Crystal	Case	Method	Remark	Initial-state Ga 1s binding energy relative to the average for gallium in the defect-free film [eV]	Initial-state contribution to the Ga 1s binding energy shift, referenced to the same atom with no defect present [eV]
amorphous InGaZnO4 (cooled at 3 K/ps)	Ga atom (bonded to 4 O; 4.00 Å from the defect) at an O vacancy holding one H (charge -1; as H on metal; the missing O was bonded to 2 In and 1 Ga; nearest metals Ga at 1.5 Å, In at 1.8 Å, In at 2.3 Å, Zn at 3.1 Å and Zn at 3.2 Å)	r²SCAN	not checked against measurements; a learned potential made the glass; it may ionize in a larger cell; metals trap two of the electrons, and in HSE06 such forms are almost never as stable as charge +1; without the cell's charged background, about 0.2 eV higher per unit of positive charge; with the core hole its sign may differ	-0.41	-0.08
amorphous Ga2O3	Ga atom (bonded to 5 O; 3.94 Å from the defect) at an O vacancy (charge 0; the missing O was bonded to 3 Ga; nearest metals Ga at 1.3 Å, Ga at 1.7 Å, Ga at 2.4 Å, Ga at 3.3 Å and Ga at 3.7 Å)	r²SCAN	not checked against measurements; a learned potential made the glass; with the core hole its sign may differ	-0.07	0.10
indium gallium oxide (amorphous, 1 In per 5 Ga)	Ga atom (neighbours O at 1.82, 1.84, 2.05 and 2.07 Å; H at 1.68 Å; nearest metal Ga at 2.97 Å; 1.68 Å from the defect) at an O vacancy holding one H (charge -1; as H on metal; the missing O was bonded to 3 Ga; nearest metals Ga at 1.8 Å, Ga at 1.9 Å, Ga at 2.2 Å, Ga at 3.3 Å and Ga at 3.9 Å)	r²SCAN	not checked against measurements; a learned potential made the glass; metals trap two of the electrons, and in HSE06 such forms are almost never as stable as charge +1; without the cell's charged background, about 0.2 eV higher per unit of positive charge; with the core hole its sign may differ	0.23	0.60
amorphous mixed oxide of indium, gallium and zinc in the atomic proportions 1:2:1	Ga atom (with a share of the trapped electrons; neighbours O at 1.90, 1.90 and 1.95 Å; nearest metal In at 2.60 Å; 2.38 Å from the defect) at interstitial H (charge -1; as a hydroxyl; nearest metals Ga at 2.4 Å, In at 2.5 Å, Ga at 2.8 Å, Ga at 2.9 Å and In at 3.0 Å)	r²SCAN	not checked against measurements; a learned potential made the glass; it may ionize in a larger cell; metals trap two of the electrons, and in HSE06 such forms are almost never as stable as charge +1; includes a lasting rearrangement of the glass; without the cell's charged background, about 0.2 eV higher per unit of positive charge; with the core hole its sign may differ	-0.15	0.14
amorphous mixed oxide of indium, gallium and zinc in the atomic proportions 1:3:2	Ga atom (bonded to 4 O; 2.28 Å from the defect) at interstitial H (charge -1; as H on metal; nearest metals In at 1.7 Å, Zn at 1.9 Å, Ga at 2.3 Å, Ga at 2.9 Å and In at 3.3 Å)	r²SCAN	not checked against measurements; a learned potential made the glass; usually not the lowest form at this charge; without the cell's charged background, about 0.2 eV higher per unit of positive charge; with the core hole its sign may differ	0.11	-0.05